DFT results

compound  case  method  remark  result
Hf0.5Zr0.5O2:La (Pca2₁, 6.25% cation-site substitution, 1.56% of O sites vacant for charge balance)  (001) film at +2% biaxial strain, one quasi-random Hf15Zr15La2O63 cell  LDA  not checked against measurements  mean static relative permittivity at constant strain 25.7; film k value (static, out-of-plane, fixed strain) 26.3; ε_∞ (mean) 5.28; ε_11^S (static, a = long axis) 22.4; constant-strain static dielectric constant, b-axis component 28.4; ε_33^S (static, polar axis c) 26.3
hydroxylated β-Ga2O3(010) with a terminal-OH coverage of 5.8 per nm² and a bridging-OH coverage of 5.8 per nm²  reaction O-H* + SnBr4 → O-SnBr3* + HBr (first ligand exchange), 1.37 nm² cell  RPBE//r²SCAN+rVV10  not checked against measurements  E_ads before reaction (negative = bound) 0.10 eV; overall reaction energy, from separated reactants to separated products 1.08 eV; reaction energy at the most stable site found, from separated reactants to separated products 0.73 eV; ΔE_rxn from the separated reactants to the adsorbed products, prior to desorption 1.23 eV; ΔE_des of the gaseous product -0.15 eV
charge-compensated Co-doped HfO2, space group Pbcn (No. 60), 9.38% cation-site doping, 4.69% of O sites vacant  stress-free, one quasi-random Hf29Co3O61 cell  r²SCAN+rVV10  -  volume per cation site 36.20 Å³; M_tot per cell (spin only, FM start) 9 Bohr magnetons
reaction H2* → 2 H* on Al/Ni-terminated NiAl(110) precovered with 8.5 O per nm²  0.94 nm² cell  RPBE//rev-vdW-DF2  not checked against measurements  reaction energy for separately adsorbed reactants and products 0.29 eV